First-principles data

The initial uptake of tetrakis(tert-butoxo)hafnium after the inhibitor pyridine (100 Pa; a layer with a one-molecule gap in each cell wherever it stays) on bare Cu(111) versus amorphous HfO2 with 6.7 OH per nm² (precursor at 10 Pa) was studied in transition-state theory on r²SCAN+rVV10 (no better than guessing on published processes) (remark: this method missed its lab check on sticking probabilities; first steps on ideal surfaces, not a film's selectivity; one patch of a glass that a learned potential made; this approach missed its lab check on selectivity; uptake on Cu(111) is rough), where its log10 of the uptake rate ratio of Cu(111) to HfO2 at 150 °C equals -17.1 and its log10 of the uptake rate ratio of Cu(111) to HfO2 at 250 °C equals -15.7.